Computed values

compound; symmetry; theory; mean interatomic distance between gold and its 6 nearest neighbouring atoms [Å]
orthorhombic Au3CuIn2Ni6; Pmm2; DFT-PBEsol; 2.552